Computed values

Compound & Space group & Case & Method & Result \\
\hline
FePtPd3Ir3 & Pmm2 & - & vdW-DF-cx & DOS near EF (about ±0.2 eV) 1.151 states/eV per atom; spin polarization around the Fermi energy -0.98 %; maximum local spin moment 2.929 μB \\
TaTi2Se4Te2 & P3m1 & - & SCAN+rVV10 & DOS near EF (about ±0.2 eV) 0.708 states/eV per atom \\
A15 Nb₃Sn & Pm3̄n & - & LAK & DOS near EF (about ±0.2 eV) 1.380 states/eV per atom \\
Ru & Im3̄m & - & GW (G0W0@PBE) & DOS near EF (about ±0.2 eV) 2.008 states/eV per atom; mean Fermi velocity ⟨vF⟩ 3.511 10⁵ m/s \\
La₂CuSn₆ & Amm2 & (001) biaxial strain, ε = +3% & vdW-DF-C09 & DOS near EF (about ±0.2 eV) 0.326 states/eV per atom \\
MoCr₃Al₂C₂ & P3m1 & (101̄0) biaxial strain, ε = -0.5% & HSEsol & DOS near EF (about ±0.2 eV) 0.327 states/eV per atom; energy difference ΔE with respect to the unstrained lattice 0.859 meV per atom; ⟨σ∥⟩ (tension positive) -2.455 GPa \\
Mn₂Co₃NiAu₂N & Fmm2 & (001) biaxial strain, ε = -1.5% & DFT-HSE06 & DOS near EF (about ±0.2 eV) 0.332 states/eV per atom; spin polarization around the Fermi energy -44.89 %; maximum local spin moment 3.632 μB \\
CrB-type TaB & - & - & SCAN & DOS near EF (about ±0.2 eV) 0.202 states/eV per atom; mean Fermi velocity ⟨vF⟩ 6.701 10⁵ m/s \\
Ca3PtCu & P21/m & - & DFT-PBEsol & DOS near EF (about ±0.2 eV) 0.433 states/eV per atom \\
Mn₃Pt₇ & C2/m & -3% axial strain in the [010] direction & DFT-PBEsol & DOS near EF (about ±0.2 eV) 0.851 states/eV per atom; spin polarization around the Fermi energy 35.91 %; maximum local spin moment 3.702 μB; energy difference ΔE with respect to the unstrained lattice 6.592 meV per atom; longitudinal stress in uniaxial tension (+) or compression (−) -4.740 GPa \\
VNbC2 & P-6m2 & at 5 GPa & mBEEF & DOS near EF (about ±0.2 eV) 0.497 states/eV per atom; mean Fermi velocity ⟨vF⟩ 4.045 10⁵ m/s \\
Ta₂Se₃ & P2₁/m & - & optB86b-vdW & DOS near EF (about ±0.2 eV) 0.435 states/eV per atom \\
D03 Cu₃Al & - & (110) biaxial strain, ε = -1.5% & DFT (LDA) & DOS near EF (about ±0.2 eV) 0.260 states/eV per atom; mean Fermi velocity ⟨vF⟩ 11.92 10⁵ m/s \\
In3GaN3Sb & P3m1 & on the lattice of In3AlN3Sb & DFT (LDA) & DOS near EF (about ±0.2 eV) 0.213 states/eV per atom \\
In2CoNiSb2 & R3m & - & DFT-r2SCAN & DOS near EF (about ±0.2 eV) 0.302 states/eV per atom \\
NbSnPtS6 & P3m1 & +2.25% shear strain between [1-100] and [11-20] & DFT (LDA) & DOS near EF (about ±0.2 eV) 0.270 states/eV per atom \\